Calculated properties

crystal  case  functional  remark  result
(2×1) phase of Cl-covered Ge(001)  reaction GeCl2(g) + Cl* → GeCl3* (insertion in a surface bond) at a surface Ge atom, surface cell area 2.56 nm²  rev-vdW-DF2//r2SCAN+rVV10  not checked against measurements  activation barrier from the adsorbed state 0.53 eV; ETS − E(separated reactants) 0.24 eV; reverse reaction barrier 0.72 eV; Ea,overall (largest energy increase from any state to a later one) 0.53 eV
bare hexagonal La2O3(0001)  etch step HCl(g) → Cl (on 2 La) + H (on 1 O), with the surface's La-O formed (HCl splitting its H-Cl bond, starting over La and O), 1.20 nm² supercell  r2SCAN+rVV10  not checked against measurements; no saddle was found  energy barrier measured from the path's initial state 0.00 eV